Ni2CuAl5 (space group Imm2) was studied in LDA, where its cell volume per atom equals 12.7 Å³ per atom.
C₁₈H₁₉Br₂FeN₆O₃S₂ (space group Cc, #9) was studied in r2SCAN+rVV10 (remark: without LO-TO splitting), where its highest phonon wavenumber at q = 0 (without LO–TO splitting) equals 3658 cm^-1.
Ca₂O₄V (space group I4/mmm, #139) (keeping the Sr₂VO₄ lattice) was studied in GGA-PBEsol, where its near-Fermi-level density of states (DOS, window half-width ≈ 0.2 eV) equals 0.311 states/eV per atom, its spin polarization near EF equals 83.61 % and its largest local spin magnetic moment μ_spin equals 0.606 μ_B.
Within OFR2, Co₂NbRu₂Ta (space group Imm2, #44) (remark: doubtful: it includes the strain energy of another functional's geometry) is found to have an E_form of -0.12 eV per atom.
Within r²SCAN, CuAuSn8 (space group C222) (+0.8% biaxial strain in the (010) plane) is found to have an E(ε) − E(0) of 1.035 meV/atom and a half-trace of the in-plane stress tensor (compression negative) of 0.332 GPa.
Within GGA-PBEsol, Cl₆Cu₂InTl (space group R-3, #148) (under uniaxial strain of -1.5% in the [11-20] direction) is found to have an E(ε) − E(0) of 0.331 meV/atom and a uniaxial stress (+ tensile, − compressive) of -0.185 GPa.
Pt was studied in GFN1-xTB (tight binding), where its single-crystal elastic constant C11 equals 197.8 GPa, its single-crystal elastic constant C12 equals 191.8 GPa and its single-crystal elastic constant C44 equals -30.68 GPa. When it is measured, the C11 is 346.7 GPa (fcc, 298 K), the C12 is 251 GPa (fcc) and the C44 is 76.5 GPa (fcc).
Within HSE06, MgO₁₂V₅ (space group C2, #5) (remark: doubtful: it includes the strain energy of another functional's geometry) is found to have an E_form of -2.52 eV per atom.
AgGaSe₂ (space group P-4m2, #115) was studied in optB86b-vdW, where its Voigt–Reuss–Hill shear modulus equals 15.61 GPa, its isotropic Young's modulus in the Voigt–Reuss–Hill (VRH) scheme equals 42.81 GPa, its single-crystal elastic constant C11 equals 82.69 GPa, its single-crystal elastic constant C12 equals 30.08 GPa, its single-crystal elastic constant C13 equals 49.37 GPa and its single-crystal elastic constant C33 equals 81.61 GPa.
Within SCAN+rVV10, KNa₂O₄V (space group I-42m, #121) is found to have an E_form of -2.44 eV per atom.
Pb9Sb8S21 (space group C2/c) (+2.25% shear strain between [100] and [010]) was studied in GGA-PBEsol (remark: without LO-TO splitting), where its highest phonon wavenumber at q = 0 (without LO–TO splitting) equals 330 cm^-1.
Within PET-OMAD-S (machine-learned potential), monoclinic HfO2 (space group P21/c) (-2.25% biaxial strain in the (001) plane) is found to have an E(ε) − E(0) of 15.34 meV/atom and a half-trace of the in-plane stress tensor (compression negative) of -9.708 GPa.
Within r²SCAN, Na2ScTiO4 (space group P2/m) (+0.8% biaxial strain in the (001) plane) is found to have a magnetic moment of 0.12 Bohr magnetons per atom.
C₂PbSnV₄ (space group P-6m2, #187) was studied in MACE-MPA-0 (machine-learned potential), where its E_form equals -0.28 eV per atom.
Within PET-OMat-S (machine-learned potential), HfO₄Zr (space group Cmmm, #65) is found to have a cell volume per atom of 12.9 Å³ per atom.
Within r2SCAN+rVV10, Cs4Pd2Te3Se (space group C2/m) (Cm order with 0% unlike pairs) is found to have a directionally averaged hole effective mass (harmonic mean) of 1.940 m_0 and an energy difference ΔE with respect to the Pm ordered configuration of 2.157 meV/atom.